ZnCdTe2 in P-4m2, 3 GPa by DFT (LDA) => calculated band gap 1.07 eV
PdCo in R-3m by vdW-DF-cx (remark: not the ground state) => calculated band gap 0.00 eV; vs experiment: Pd0.5Co0.5 (alloy): band gap = 0 eV (metallic, no gap)
Ti2Pt2GeSi in R3m, +1% equibiaxial strain in (11-20) by PBE0 => calculated band gap 2.26 eV
CoNi2B3 in Amm2, +3% biaxial strain in the (001) plane, other dimensions held by DFT-r2SCAN => calculated band gap 0.00 eV